Computed values

* cubic Fe₄N (No. 221), O_{N} center, 12.5% O substitution: GGA-PBEsol N(E) within ~0.4 eV of EF 1.068 states/eV per atom, degree of spin polarisation around EF -36.19 %, net magnetic moment of the simulation cell (spin only) 72.87 μ_B, highest spin moment of any atom 2.917 μ_B
* trigonal Si₄Ge₃Sn (No. 156), Pb_{Sn} center, substitution level 1/4: r²SCAN N(E) within ~0.4 eV of EF 0.071 states/eV per atom